Simulation summary

Compound  Symmetry  System  Theory  Tensile surface stress averaged over directions [N/m]
HfNiAl  #189  (10-10) facet, Hf termination above Ni  r²SCAN  2.2
Magnéli phase V6O11  -  (102) facet, half a layer of O termination above half a layer of O and 2 O  r²SCAN  -0.4
SrAu2Ga2  #129  (100) facet, SrAu2Ga2 termination above SrAu2Ga2  r²SCAN  0.9
Na2CuAs  Cmcm  (100) surface, ending in Na over CuAs  r²SCAN  0.5
Hg2BeTe3  Cmc21  (010) surface, ending in Te over Be  r²SCAN+rVV10  0.1
Cr3Rh  Pm-3n  (100) surface, ending in half a plane of Cr over Cr2Rh  r²SCAN  -0.2
PtPb3Bi  #136  (100) facet, Bi termination above Pb  r²SCAN+rVV10  0.9
UIrSi3  I4mm  (100) surface, ending in UIrSi3 over UIrSi3  r²SCAN  2.6
Cu3AsS4  #31  (110) facet, CuS termination above CuS and CuS  r²SCAN  -0.4
γ-CuMoO4  #2  (01-1) facet, 3 O termination above 3 Mo  r²SCAN  0.5
Fe3GaGe2  #191  (0001) facet, half a layer of Ge termination above Fe3Ga  r²SCAN  1.1
TiNb2C3  #12  (131) facet, TiNb2C3 termination above TiNb2C3  r²SCAN  3.0
C12H12Br3N2Sb  #2  (001) facet, Br termination above HBr  r²SCAN+rVV10  0.1
NaTl-type LiAl  -  (111) facet, Li termination above Al  r²SCAN  1.4
La3FeO7  #63  (001) facet, half a layer of LaFe termination above 2 O  r²SCAN  -1.2
Ru3Al2B2  #65  (010) facet, B termination above Ru  r²SCAN  6.3